First-principles data

tetragonal Ba2YTaO6 (100) surface, film 5.9 angstroms in thickness
functional: r²SCAN
EA: 1.12 eV

NbCoAl5 in P4/mmm
functional: GGA-PBEsol
average volume per atom: 15.1 Å³ per atom